Calculated properties

compound  symmetry  case  functional  remark  top optical phonon [cm-1]
Bi3AuCu2Mg6  Immm  -  HSE06 hybrid DFT  without LO-TO splitting  248
Ba2CaPbS4  P2/m  -  DFT (PBEsol)  without LO-TO splitting  242
Pt3CuAl2  P3m1  +3.6% biaxial strain in the (0001) plane  EAM (force field)  doubtful: it relaxed to a cell whose proportions differ from the given one's by over 8%; without LO-TO splitting  270
Ni2TaSi2  I4/mmm  at 10 GPa  SevenNet-0 (machine-learned potential)  without LO-TO splitting  524
Ga2Si2O7  Fd-3m  in the In2Si2O7 lattice  HSE06 hybrid DFT  without LO-TO splitting  842
ordered InAs0.25P0.75  Pm-3m  -1% uniaxial strain parallel to [110]  r2SCAN meta-GGA  without LO-TO splitting  250
Ag2Zr8InMg  I4/mmm  in the MgInZr8Cu2 lattice  DFT (PBEsol)  without LO-TO splitting  279
SrCs2F4  I4/mmm  +1% (001) biaxial strain, out-of-plane dimension fixed  HSE06 hybrid DFT  without LO-TO splitting  323
GaAlIn2Se6  P1  at 6 GPa  r2SCAN meta-GGA  without LO-TO splitting  430
RuLaAs2  R-3m  -  r2SCAN meta-GGA  without LO-TO splitting  215
ordered Sn0.5Ge0.5O2  Pmmm  -  HSE06 hybrid DFT  without LO-TO splitting  874
Al3Ga5TeSe7  P3m1  -  PET-OMat-S+D3(BJ) (machine-learned potential)  without LO-TO splitting  442